Simulation summary

Formula  Symmetry  Case  Method  Remark  Result
ZnSc2O4  Fd-3m  +2% biaxial strain in the (001) plane  PBEsol  -  energy relative to the unstrained cell 6.817 meV/atom; mean in-plane stress, positive in tension 4.589 GPa
HgPbSeTe  P6_3mc  (0001) plane strained biaxially by +2.4%  PET-OMAD-S+D3(BJ) (machine-learned potential)  -  energy relative to the unstrained cell 5.940 meV/atom; mean in-plane stress, positive in tension 1.197 GPa
GeBiSbTe4  -  sheet  LDA  doubtful  ionization potential 5.29 eV
WGeSi  Cmcm  (010) plane strained biaxially by +1%  PBE  -  volume 14.8 Å³/atom
Sc3Y2N5  R-3m  (0001) plane strained biaxially by -0.5%  LDA  -  strain normal to the (0001) plane 0.254 %
ordered Sn0.25Ge0.75S  Pm  -0.5% [100] uniaxial strain  PET-OMAD-S (machine-learned potential)  -  energy relative to the unstrained cell 0.058 meV/atom; uniaxial stress, positive in tension -0.172 GPa
ZnHfF6  Fm-3m  -  SevenNet-l3i5 (machine-learned potential)  without LO-TO splitting  highest zone-center phonon 655 cm-1
MgSnN2  R-3m  -  WC  -  elastic constant C33 321.8 GPa; elastic constant C44 99.80 GPa; Poisson's ratio (Hill average) 0.193; longitudinal speed of sound in a polycrystal 7.225 km/s; transverse speed of sound in a polycrystal 4.455 km/s; elastic Debye temperature 647.3 K